DFT results

compound, system, functional, q_Hirshfeld(Sn) [e], Hirshfeld charge q(H) per atom [e], integrated spin density on the Sn atom (Hirshfeld partitioning), Hirshfeld ρ_s per H atom
gaseous SnH2(CO)⁻, "doublet, in loosely held pieces, anion of: carbonyldihydridotin", ωB97X-D3(BJ), -0.54, -0.19, 0.94, 0.02